formula; space group; system; theory; remark; result
SiH₃SiH₂ adsorbed on Si-terminated Mo₃Si(110) with 14.8 × 10¹⁴ atoms/cm² of predeposited Si; -; surface cell area 1.35 nm²; rev-vdW-DF2; the layer has a lower arrangement that the search missed; "net Bader charge on the adsorbate 0.07 e; work function change on adsorption -0.06 eV; highest harmonic wavenumber of the adsorbate 2146 cm-1"
polar orthorhombic (Pca21) HfO2 with Y on 12.5% of the cation sites and compensating vacancies on 3.12% of the O sites; -; (001) film at -2% biaxial strain, one quasi-random Hf28Y4O62 cell, uniform polarization reversal with the polar and spacer layers swapping roles; r2SCAN; "the same calculation in r2SCAN+rVV10 missed its lab check; includes an atom's hop to another site; real films switch at far lower fields"; "intrinsic coercive field from the path's steepest slope (forward) 10.2 MV/cm; intrinsic coercive field from the path's steepest slope (backward) 4.4 MV/cm"
monoclinic ZrO2; P21/c; Ge on Zr's site next to Sr on Zr's site, charge -1, spin 1/2, about C1 symmetry, nucleus: Zr with 7 O at 2.00 to 2.36 Å, 2.15 Å from the atom with the most spin; PBEsol on HSE06 geometries; "this charge is never the stable one; the isotropic part lacks core polarization"; axial ⁹¹Zr hyperfine coupling b (A∥ = a + 2b) -0.56 MHz
amorphous In-Ga oxide (In:Ga = 1:2); -; "O atom (bonded to 3 Ga; 1.70 Å from the defect) at interstitial H (charge +1; as a hydroxyl; nearest metals Ga at 2.3 Å, Ga at 2.7 Å, In at 2.7 Å, Ga at 2.8 Å and Ga at 2.9 Å)"; r2SCAN; "such values missed their lab check; a learned potential made the glass; includes a lasting rearrangement of the glass; the sign means little, as η is near 1"; "quadrupole coupling C_Q of ¹⁷O 4.05 MHz; field-gradient asymmetry η 0.98"